First-principles data

crystal & space group & functional & net spin moment [Bohr magnetons per atom] & expt. \\
\hline
KLiTe & F-43m & r2SCAN meta-GGA & 0.00 & - \\
NaAg$_{2}$FeF$_{6}$ & Fm-3m & r2SCAN+U & 0.00 & - \\
CsPo & P-62m & r2SCAN+rVV10 & 0.00 & - \\
Tl$_{3}$FeCl$_{5}$ & I422 & r2SCAN+U+rVV10 & 0.00 & - \\
LiLaRh$_{4}$B$_{4}$ & F222 & DFT (PBE) & 0.00 & - \\
B2 CsBr & - & DFT (PBEsol) & 0.00 & - \\
ordered In$_{0.75}$Al$_{0.25}$N & I-42m & r2SCAN meta-GGA & 0.00 & - \\
AuTeBr$_{8}$ & P-1 & r2SCAN+D4 & 0.00 & - \\
ZrMnIr$_{2}$ & Pmmm & r2SCAN meta-GGA & 0.00 & - \\
Rh3Te8 & R-3 & r2SCAN+rVV10 & 0.00 & - \\
LiRh2Bi6 & R-3 & r2SCAN+D4 & 0.00 & - \\
Cu2Sb-type MnZnSb & - & r2SCAN meta-GGA & 0.00 & - \\
double perovskite Ba$_{2}$ScSbO$_{6}$ & - & DFT (PBE) & 0.00 & - \\
NiPtF6 & Fdd2 & DFT (PBE) & 0.25 & NiPtF6 (phase not stated): saturation moment per atom 0.138 μB (4.2 K) \\
HfZr$_{2}$Bi$_{3}$ & Cmcm & r2SCAN meta-GGA & 0.00 & - \\
Cs2Nb3Tc3Te6 & P-6 & r2SCAN+rVV10 & 0.00 & - \\